Calculated properties

With PET-OMat-S (machine-learned potential), we obtain for tetracobalt nitride (Co4N) (Pm-3m) (uniaxially strained by -2% along [111]) a minimum optical phonon frequency ω_min at the Γ point (imaginary modes negative) of 98.58 1/cm.

Calculations on Au3 Li1 (P4/mmm) (using the Au3Zn cell parameters) with r2SCAN meta-GGA yield a minimum optical phonon frequency ω_min at the Γ point (imaginary modes negative) of 55.63 1/cm.

Calculations on hexagonal ZrO (P-62m) (-0.8% uniaxial strain along [1-100]) with DFT (PBEsol) yield a minimum optical phonon frequency ω_min at the Γ point (imaginary modes negative) of 190.1 1/cm.

With DFT (PBEsol), we obtain for Cd3HgTe4 (R3m) (+2.25% uniaxial strain along [1-100]) (remark: doubtful: differences from other cells or methods may come from unequal k-meshes, smearings or other settings) a minimum optical phonon frequency ω_min at the Γ point (imaginary modes negative) of 19.82 1/cm.